Computed values

Crystal, Symmetry, Theory, Average volume per atom [A^3/atom]
MnCaSb2, Pnma, r2SCAN+rVV10, 25.6